Formula; Case; Method; Remark; Result
Pca2₁ HfO2 with 6.25% Ce on the cation sites; (111) film, -3% biaxial strain, one Hf30Ce2O64 SQS; PBEsol; not checked against measurements; "average low-frequency dielectric constant at constant strain 22.6; ε_⊥ (static, normal to the film plane, fixed strain) 24.7; mean high-frequency relative permittivity 5.34; clamped static relative permittivity along a (long axis) 19.8; static dielectric constant along b at fixed strain 24.0; ε_cc(0) at fixed strain, c being the polar axis 24.0"
Ga/Ta co-substituted anatase TiO2 with 1 Ga and 1 Ta on the Ti sublattice per 8 f.u.; most stable of the configurations tested, unstressed P-42m structure, axes as in ideal anatase with a ≤ b, single-domain constant-strain values at 0 K; r²SCAN+rVV10 with PBEsol's Born charges and ε∞; this method missed its lab check; "⟨ε_s⟩ 39.1; static dielectric constant ε_0 in the a direction 46.9; b-axis static dielectric constant 46.9; static dielectric constant along c 23.3"
Y-doped tetragonal (P42/nmc) HfO2 with Y on 12.5% of cation sites and compensating vacancies on 3.12% of O sites; on a (001) polar-phase template at 0% epitaxial strain, in its own energetically favored orientation, one Hf28Y4O62 quasirandom configuration; r²SCAN+rVV10; "this method missed its lab check; the tetragonal cell is distorted, and is tetragonal only on average"; "average low-frequency dielectric constant at constant strain 30.6; out-of-plane static permittivity at fixed strain, fourfold axis in plane 34.1; lowest eigenvalue of the clamped static dielectric tensor 20.5; intermediate principal value of the clamped static dielectric tensor 32.4; highest principal static relative permittivity at constant strain 38.9"
Hf-alloyed anatase TiO2 with 1 Hf on the Ti sublattice per 16 formula units; stress-free, space group P-4m2, the ideal anatase cell's axes a ≤ b, single domain at 0 K and fixed strain; LDA; the same calculation in r2SCAN+rVV10 missed its lab check; "⟨ε_s⟩ 46.0; static dielectric constant ε_0 in the a direction 55.9; b-axis static dielectric constant 55.9; static dielectric constant along c 26.1"
Y–Ti co-doped polar o-phase HfO2 (Pca2_1) with Y on 12.5% and Ti on 6.25% of cation sites, compensated by vacancies on 3.12% of O sites; fully relaxed Hf26Y4Ti2O62 supercell, one special quasi-random structure; r²SCAN; the polar phase is strongly distorted; "average low-frequency dielectric constant at constant strain 23.6; clamped static relative permittivity along a (long axis) 20.3; static dielectric constant along b at fixed strain 24.5; ε_cc(0) at fixed strain, c being the polar axis 25.9"
HfO2 in the monoclinic P21/c phase; polar-phase (111) in-plane lattice, ε_∥ = -2%, this phase in its lowest-energy epitaxial orientation; LDA; "not checked against measurements; the monoclinic phase is strongly distorted"; "average low-frequency dielectric constant at constant strain 19.6; strain-clamped static permittivity along the film normal, long axis at ~55° and twofold axis at ~55° to the normal, normal within its acute angle 19.1; mean high-frequency relative permittivity 4.97; lowest eigenvalue of the clamped static dielectric tensor 14.8; intermediate principal value of the clamped static dielectric tensor 19.2; highest principal static relative permittivity at constant strain 24.9"
monoclinic ZrO2, space group P21/c, with Y on 6.25% and Nb on 6.25% of cation sites; fully relaxed Zr28Y2Nb2O64 supercell, one special quasi-random structure; PBEsol; -; "average low-frequency dielectric constant at constant strain 21.5; lowest eigenvalue of the clamped static dielectric tensor 17.3; intermediate principal value of the clamped static dielectric tensor 22.6; highest principal static relative permittivity at constant strain 24.5"
rutile-structured TiO2 with 2 aluminum substituted for titanium and 1 missing oxygen atom per 16 formula units; epitaxial (101) film at -2% biaxial strain, lowest in energy of the configurations tested, P1, referred to ideal rutile axes, mechanically clamped monodomain at 0 K; PBEsol; "the same calculation in r2SCAN+rVV10 missed its lab check; the rutile cell can't hold a distortion that may lower it; a very soft mode makes the permittivity uncertain normal to the film; functionals disagree over twofold along one direction; for one orientation of the dopants; the cell is polar, so this may be a frozen ferroelectric's response; undoped rutile TiO2 comes out much too soft"; "⟨ε_s⟩ 313; static relative permittivity along the film normal 660; static dielectric constant ε_0 in the a direction 106; b-axis static dielectric constant 91.0; static dielectric constant along c 740"
La/Cl co-substituted anatase TiO2 with 2 La on the Ti sublattice and 2 Cl on the O sublattice per 8 f.u.; most stable of the configurations tested, unstressed P-1 structure, axes as in ideal anatase with a ≤ b, single-domain constant-strain values at 0 K; PBEsol; "the same calculation in r2SCAN+rVV10 missed its lab check; the anatase cell is probably only metastable; the anatase cell is partly reconstructed"; "⟨ε_s⟩ 17.8; static dielectric constant ε_0 in the a direction 21.6; b-axis static dielectric constant 15.1; static dielectric constant along c 16.6"
tetragonal (P42/nmc) ZrO2 with Gd on 6.25% of the cation sites, Ce on 3.12% of the cation sites and compensating vacancies on 1.56% of the O sites; stress-free, one quasi-random Zr29Gd2CeO63 cell; r²SCAN+rVV10; this method missed its lab check; "average low-frequency dielectric constant at constant strain 40.0; lowest eigenvalue of the clamped static dielectric tensor 22.7; intermediate principal value of the clamped static dielectric tensor 45.2; highest principal static relative permittivity at constant strain 52.1"
vacancy-compensated Ca-doped Pca2₁ Hf0.5Zr0.5O2, Ca on 3.12% of cation sites and vacancies on 1.56% of O sites; (001) film, +2% biaxial strain, one Zr16Hf15CaO63 SQS; LDA; not checked against measurements; "average low-frequency dielectric constant at constant strain 24.9; ε_⊥ (static, normal to the film plane, fixed strain) 25.4; mean high-frequency relative permittivity 5.26; clamped static relative permittivity along a (long axis) 21.6; static dielectric constant along b at fixed strain 27.7; ε_cc(0) at fixed strain, c being the polar axis 25.4"
Ruddlesden-Popper Sr5Ti4O13; (001) film clamped to the lattice of SrVO3, space group Ccce, the ideal Ruddlesden-Popper cell's axes a ≤ b, single domain at 0 K and fixed strain; r²SCAN+rVV10 with PBEsol's Born charges and ε∞; this method missed its lab check; "⟨ε_s⟩ 85.2; static relative permittivity along the film normal 71.1; static dielectric constant ε_0 in the a direction 92.3; b-axis static dielectric constant 92.3; static dielectric constant along c 71.1"
t-phase ZrO2 (space group P42/nmc) with 6.25 cation% Ge; on a (111) polar-phase template at -2% epitaxial strain, in its own energetically favored orientation, one Zr30Ge2O64 quasirandom configuration; r²SCAN+rVV10; this method missed its lab check; "average low-frequency dielectric constant at constant strain 45.0; static permittivity normal to the film at fixed strain, with its fourfold axis at about 55° to the film's normal 60.4; lowest eigenvalue of the clamped static dielectric tensor 18.7; intermediate principal value of the clamped static dielectric tensor 36.0; highest principal static relative permittivity at constant strain 80.4"
Sc-doped tetragonal (P42/nmc) ZrO2 with Sc on 6.25% of cation sites and compensating vacancies on 1.56% of O sites; fully relaxed Zr30Sc2O63 supercell, one special quasi-random structure; r²SCAN+rVV10; this method missed its lab check; "average low-frequency dielectric constant at constant strain 44.1; lowest eigenvalue of the clamped static dielectric tensor 19.5; intermediate principal value of the clamped static dielectric tensor 55.3; highest principal static relative permittivity at constant strain 57.5"
monoclinic P21/c phase of Hf0.5Zr0.5O2 with 1.56% uncompensated vacancies on the O sublattice; on a (001) polar-phase template at -2% epitaxial strain, in its own energetically favored orientation, one Hf16Zr16O63 quasirandom configuration; r²SCAN; not checked against measurements; "average low-frequency dielectric constant at constant strain 18.0; ε_⊥ at constant strain (long axis ∥ film normal, twofold axis in the film plane) 15.3; mean high-frequency relative permittivity 4.90; lowest eigenvalue of the clamped static dielectric tensor 14.9; intermediate principal value of the clamped static dielectric tensor 19.0; highest principal static relative permittivity at constant strain 20.0"
perovskite SrTiO3 with 2 Sc for Ti and 1 O vacancy in 4 formula units; lowest arrangement found, stress-free, space group Cm, pseudocubic axes a ≤ b ≤ c, single domain at 0 K and fixed strain; r²SCAN+rVV10 with PBEsol's Born charges and ε∞; "this method missed its lab check; omits the quantum motion that keeps real SrTiO3 non-polar"; "⟨ε_s⟩ 27.6; static dielectric constant ε_0 in the a direction 28.3; b-axis static dielectric constant 25.6; static dielectric constant along c 28.7"
perovskite SrTiO3 with 1 La for Sr and 1 Al for Ti in 4 formula units; lowest arrangement found, (001) film at +1% biaxial strain, space group P1, pseudocubic axes a ≤ b, single domain at 0 K and fixed strain; PBEsol; "the same calculation in r2SCAN+rVV10 missed its lab check; a very soft mode makes the permittivity uncertain normal to the film; for one orientation of the dopants; the cell is polar, so this may be a frozen ferroelectric's response; omits the quantum motion that keeps real SrTiO3 non-polar"; "⟨ε_s⟩ 256; static relative permittivity along the film normal 63.5; static dielectric constant ε_0 in the a direction 162; b-axis static dielectric constant 540; static dielectric constant along c 63.5"
perovskite SrTiO3 with 1 Nb for Ti and 1 N for O in 8 formula units; lowest arrangement found, stress-free, space group P1, pseudocubic axes a ≤ b ≤ c, single domain at 0 K and fixed strain; r²SCAN+rVV10 with PBEsol's Born charges and ε∞; "this method missed its lab check; a very soft mode makes the permittivity uncertain along one axis; the cell is polar, so this may be a frozen ferroelectric's response; omits the quantum motion that keeps real SrTiO3 non-polar"; "⟨ε_s⟩ 232; static dielectric constant ε_0 in the a direction 235; b-axis static dielectric constant 390; static dielectric constant along c 70.3"
Sb-doped tetragonal (P42/nmc) ZrO2 with Sb on 12.5% of cation sites and compensating vacancies on 3.12% of O sites; fully relaxed Zr28Sb4O62 supercell, one special quasi-random structure; r²SCAN+rVV10; "this method missed its lab check; the tetragonal cell is distorted, and is tetragonal only on average"; "average low-frequency dielectric constant at constant strain 36.8; lowest eigenvalue of the clamped static dielectric tensor 24.2; intermediate principal value of the clamped static dielectric tensor 41.6; highest principal static relative permittivity at constant strain 44.7"
Hf0.5Zr0.5O2 in the polar orthorhombic Pca2_1 structure with W replacing 6.25% of the cations and 3.12% of the cation sites left empty for charge compensation; fully relaxed Zr15Hf14W2O64 supercell, one special quasi-random structure; r²SCAN+rVV10; -; "average low-frequency dielectric constant at constant strain 24.1; clamped static relative permittivity along a (long axis) 21.6; static dielectric constant along b at fixed strain 24.8; ε_cc(0) at fixed strain, c being the polar axis 26.0"
Be-doped tetragonal (P42/nmc) Hf0.5Zr0.5O2 with Be on 3.12% of cation sites and compensating vacancies on 1.56% of O sites; on a (001) polar-phase template at 0% epitaxial strain, in its own energetically favored orientation, one Zr16Hf15BeO63 quasirandom configuration; PBEsol; "the same calculation in r2SCAN+rVV10 missed its lab check; the tetragonal cell is distorted, and is tetragonal only on average"; "average low-frequency dielectric constant at constant strain 34.6; out-of-plane static permittivity at fixed strain, fourfold axis in plane 39.7; lowest eigenvalue of the clamped static dielectric tensor 20.5; intermediate principal value of the clamped static dielectric tensor 39.2; highest principal static relative permittivity at constant strain 44.1"
polar orthorhombic (Pca21) Hf0.5Zr0.5O2 with Ti on 9.38% of the cation sites; stress-free, one quasi-random Zr15Hf14Ti3O64 cell; PBEsol; -; "average low-frequency dielectric constant at constant strain 28.7; clamped static relative permittivity along a (long axis) 23.5; static dielectric constant along b at fixed strain 31.4; ε_cc(0) at fixed strain, c being the polar axis 31.2"
superlattice of alternating rutile TiO2 and SiO2 layers in the (001) orientation; 1 and 1 cation planes in turn, stress-free, space group Cmmm, the ideal rutile cell's axes a ≤ b, single domain at 0 K and fixed strain; LDA; "the same calculation in r2SCAN+rVV10 missed its lab check; functionals disagree over twofold along one direction; undoped rutile TiO2 comes out much too soft"; "⟨ε_s⟩ 85.4; out-of-plane static relative permittivity 206; static dielectric constant ε_0 in the a direction 25.0; b-axis static dielectric constant 25.0; static dielectric constant along c 206"
polar orthorhombic (Pca21) HfO2 with Sc on 12.5% of the cation sites and compensating vacancies on 3.12% of the O sites; stress-free, one quasi-random Hf28Sc4O62 cell; r²SCAN+rVV10; -; "average low-frequency dielectric constant at constant strain 21.2; clamped static relative permittivity along a (long axis) 19.0; static dielectric constant along b at fixed strain 21.3; ε_cc(0) at fixed strain, c being the polar axis 23.2"
vacancy-compensated Be-doped Hf0.5Zr0.5O2 (monoclinic, P21/c) with 6.25% Be on cation sites and 3.12% vacancies on O sites; fully relaxed Hf15Zr15Be2O62 supercell, one special quasi-random structure; PBEsol; -; "average low-frequency dielectric constant at constant strain 17.9; lowest eigenvalue of the clamped static dielectric tensor 15.4; intermediate principal value of the clamped static dielectric tensor 18.5; highest principal static relative permittivity at constant strain 19.9"
La-doped tetragonal (P42/nmc) HfO2 with La on 12.5% of cation sites and compensating vacancies on 3.12% of O sites; fully relaxed Hf28La4O62 supercell, one special quasi-random structure; r²SCAN; "the same calculation in r2SCAN+rVV10 missed its lab check; the tetragonal cell is distorted, and is tetragonal only on average; linear only in small fields; nearer to cubic than to tetragonal"; "average low-frequency dielectric constant at constant strain 31.2; lowest eigenvalue of the clamped static dielectric tensor 26.3; intermediate principal value of the clamped static dielectric tensor 28.5; highest principal static relative permittivity at constant strain 38.8"
vacancy-compensated Ca-doped Pca2₁ ZrO2, Ca on 3.12% of cation sites and vacancies on 1.56% of O sites; (111) film, -1% biaxial strain, one Zr31CaO63 SQS; LDA; not checked against measurements; "average low-frequency dielectric constant at constant strain 24.3; ε_⊥ (static, normal to the film plane, fixed strain) 25.2; mean high-frequency relative permittivity 5.42; clamped static relative permittivity along a (long axis) 20.6; static dielectric constant along b at fixed strain 25.4; ε_cc(0) at fixed strain, c being the polar axis 26.8"
vacancy-compensated La-doped ZrO2 (monoclinic, P21/c) with 6.25% La on cation sites and 1.56% vacancies on O sites; on a (111) polar-phase template at 0% epitaxial strain, in its own energetically favored orientation, one Zr30La2O63 quasirandom configuration; r²SCAN; not checked against measurements; "average low-frequency dielectric constant at constant strain 22.9; out-of-plane static permittivity at fixed strain, long axis about 55° and twofold axis about 55° from the film normal, with the normal inside the obtuse monoclinic angle 24.8; mean high-frequency relative permittivity 5.02; lowest eigenvalue of the clamped static dielectric tensor 20.7; intermediate principal value of the clamped static dielectric tensor 22.6; highest principal static relative permittivity at constant strain 25.5"
vacancy-compensated Al-doped ZrO2 (monoclinic, P21/c) with 18.8% Al on cation sites and 4.69% vacancies on O sites; fully relaxed Zr26Al6O61 supercell, one special quasi-random structure; PBEsol; -; "average low-frequency dielectric constant at constant strain 20.3; lowest eigenvalue of the clamped static dielectric tensor 18.1; intermediate principal value of the clamped static dielectric tensor 20.6; highest principal static relative permittivity at constant strain 22.2"
tetragonal (P42/nmc) HfO2 with La on 6.25% of the cation sites and Ta on 6.25% of the cation sites; clamped to the polar phase's (001) plane at 0% biaxial strain, in its own lowest orientation, one quasi-random Hf28La2Ta2O64 cell; r²SCAN; "the same calculation in r2SCAN+rVV10 missed its lab check; the tetragonal cell is distorted, and is tetragonal only on average"; "average low-frequency dielectric constant at constant strain 31.4; out-of-plane static permittivity at fixed strain, fourfold axis in plane 38.6; lowest eigenvalue of the clamped static dielectric tensor 18.5; intermediate principal value of the clamped static dielectric tensor 32.9; highest principal static relative permittivity at constant strain 42.9"
tetragonal (P42/nmc) ZrO2 with Ca on 3.12% of the cation sites, compensating vacancies on 1.56% of the O sites and uncompensated vacancies on 1.56% of the O sites; stress-free, one quasi-random Zr31CaO62 cell; HSE06; the same calculation in r2SCAN+rVV10 missed its lab check; "average low-frequency dielectric constant at constant strain 50.5; lowest eigenvalue of the clamped static dielectric tensor 20.6; intermediate principal value of the clamped static dielectric tensor 62.8; highest principal static relative permittivity at constant strain 67.9"
rutile TiO2 with 1 Bi for Ti and 1 Ta for Ti in 8 formula units; lowest arrangement found, stress-free, space group Cm, the ideal rutile cell's axes a ≤ b, single domain at 0 K and fixed strain; r²SCAN+rVV10 with PBEsol's Born charges and ε∞; "this method missed its lab check; the cell is polar, so this may be a frozen ferroelectric's response; undoped rutile TiO2 comes out much too soft"; "⟨ε_s⟩ 67.2; static dielectric constant ε_0 in the a direction 65.8; b-axis static dielectric constant 65.8; static dielectric constant along c 69.9"